With r²SCAN+rVV10, we obtain for the SrBi2O6(2-1-11) surface in P-31m a surface energy of 0.97 J/m².